Calculated properties

* B_i near the SiO2/Si3N4 interface, 1.1 Å into the amorphous Si3N4 from interface 2, bonded to 1 N + 2 O at charge +3, bonded to 1 N + 1 O + 1 Si at charge -1: DFT-r2SCAN (remark: one site in one model; shallow levels aren't counted; includes a wider rearrangement of the stack; its rebonding leaves an atom further out short of a bond) stable charge state at the a-Si3N4 VBM 3 e, q at EF = E_CBM of amorphous Si3N4 -1 e